Calculated properties

hybrid DFT (HSE06) predicts that CaAu2Ge2 in I4/mmm has an E_f of -0.43 eV/atom.